First-principles data

formula  system  method  remark  molecular ΔE_ads (negative for binding) [eV]
pristine Ru(0001)  bis(cyclopentadienyl)ruthenium adsorbed on a full inhibitor layer of butanethiol (bound by BuSH → C4H9S* + ½ H2; 5.7 per nm²), less one molecule per cell,, in-plane cell area 1.57 nm²  optB88-vdW//r2SCAN+rVV10  not checked against measurements  -0.67
clean (001) surface of C54-type TiSi2  tetrakis(dimethylamido)hafnium adsorbed on a full inhibitor layer of 3-hexyne (bound by hexyne → C6H9* + H*; 2.6 per nm²), in-plane cell area 1.57 nm²  optB88-vdW//r2SCAN+rVV10  not checked against measurements; the slab has a lower form  -0.83
pristine W(110)  pentakis(dimethylamido)tantalum adsorbed on a full inhibitor layer of butanethiol (bound by BuSH → C4H9* + S* + ½ H2; 2.7 per nm²), less one molecule per cell,, in-plane cell area 1.48 nm²  optB88-vdW//r2SCAN+rVV10  not checked against measurements; the inhibitors move aside, over an unknown barrier  -1.45
(101) face of α-cristobalite (SiO2) bearing 4.9 silicon–hydrogen bonds per square nanometer  HfCl4 adsorbed, in-plane cell area 1.63 nm²  HSE06-D3(BJ)//r2SCAN+rVV10  not checked against measurements  -0.55
bare Mo(110)  (diisopropylamino)silane adsorbed on a full inhibitor layer of butanethiol (bound by BuSH → C4H9S* + ½ H2; 5.9 per nm²), 1.54 nm² cell  r2SCAN+rVV10  not checked against measurements  -0.42
amorphous Si3N4 slab terminated by F (4.3 per nm²) and NH (4.3 per nm²)  tetrakis(dimethylamido)hafnium adsorbed, in-plane cell area 1.16 nm²  ωB97M-V//r2SCAN+rVV10  not checked against measurements; one patch of a glass that a learned potential made; the slab has a lower form  -1.54
bare Pt(111)  tetrakis(dimethylamido)hafnium adsorbed on a full inhibitor layer of (dimethylamino)trimethylsilane (bound by SiMe3(NMe2) → SiC5H14N* + ½ H2; 1.8 per nm²), less one molecule per cell,, 1.67 nm² cell  rev-vdW-DF2//r2SCAN+rVV10  not checked against measurements  -2.63
amorphous HfO2 with 6.7×10¹⁴ OH/cm²  MoO2Cl2 adsorbed on a full inhibitor layer of acetylacetone (enol) (bound by Hacac + OH* → C5H7O2* + H2O; 3.3 per nm²), less one molecule per cell,, in-plane cell area 1.19 nm²  HSE06-D3(BJ)//r2SCAN+rVV10  not checked against measurements; includes a rearrangement of the surface; one patch of a glass that a learned potential made  -1.42
pristine Cu(111)  tetrakis(tert-butoxo)hafnium adsorbed on a full inhibitor layer of pyridine (bound by pyridine → C5H4N* + ½ H2; 4.7 per nm²), less one molecule per cell,, in-plane cell area 1.48 nm²  rev-vdW-DF2//r2SCAN+rVV10  not checked against measurements  -0.79
amorphous Al2O3 with 7.2 OH per nm²  MoCl5 adsorbed on a full inhibitor layer of pyrrole (bound by pyrrole + OH* → C4H4N* + H2O; 2.7 per nm²), 1.11 nm² cell  rev-vdW-DF2//r2SCAN+rVV10  not checked against measurements; one patch of a glass that a learned potential made; the slab has a lower form  -1.24
TiN(111) slab with F adatoms filling all the positions that would continue the N sublattice  aniline adsorbed, in-plane cell area 0.93 nm²  rev-vdW-DF2//r2SCAN+rVV10  not checked against measurements  -0.44
hydroxylated monoclinic ZrO2(-111), with 4.5 bridging OH per nm²  tricarbonyl(trimethylenemethane)ruthenium adsorbed on a full inhibitor layer of butanal (bound by butanal + H* → C4H9O*; 3.0 per nm²), 1.33 nm² cell  r2SCAN+rVV10  not checked against measurements  -0.59
amorphous TiO2 with 4.1×10¹⁴ OH/cm²  bis(tert-butylimido)bis(dimethylamido)molybdenum adsorbed, in-plane cell area 1.46 nm²  HSE06-D3(BJ)//r2SCAN+rVV10  not checked against measurements; one patch of a glass that a learned potential made  -1.82